O-vacancy defect in low-density a-InGaZnO₄ (4.75 g cm⁻³), 168-atom supercell, sample 1; HSE06 (relaxed in HSE06) (remark: a learned potential made the glass; not checked against measurements; the RPA puts such levels lower in energy); (+2/0) charge transition level below the conduction band minimum, between the most stable site of each charge state 0.31 eV